First-principles data

[DFT (LDA)] Cs4H2FBr (Pmmm): volume per atom = 32 Å³/atom
[DFT (r2SCAN)] BaInTaO5 (C2/c): ΔEf = -2.8 eV per atom